amorphous InGaZnO4 of low density (4.75 g/cm³), O atom (bonded to 2 In, 1 Ga and 1 Zn; 2.51 Å from the defect) at interstitial H (charge +1; as a hydroxyl; nearest metals Zn at 2.3 Å, Zn at 2.4 Å, In at 2.6 Å, Zn at 2.7 Å and Ga at 2.9 Å) by LAK on r2SCAN geometries (remark: such values missed their lab check; a learned potential made the glass) => quadrupole coupling C_Q of ¹⁷O -2.89 MHz